the radium magnesium uranium oxide Ra2MgUO6 in Fm-3m, cubic was studied in r2SCAN shifted to the HSE06 gap + SOC, where its static refractive index n(0) equals 2.00, its electronic dielectric constant equals 4.00, its index of refraction n for 589 nm light equals 2.04, its Abbe number (νd) equals 33, its direct absorption edge (α = 1 μm⁻¹) equals 3.83 eV and its theoretical absorption edge offset above Eg equals 0.31 eV.
Within r2SCAN shifted to the HSE06 gap, Al2Cu2SeS3 in C2, monoclinic is found to have a static refractive index n(0) of 2.41, an electronic dielectric constant of 5.81, an index of refraction n for 589 nm light of 2.53, a birefringence Δn at long wavelengths of 0.025, a Δn(589 nm) of 0.027 and an Abbe number (νd) of 15.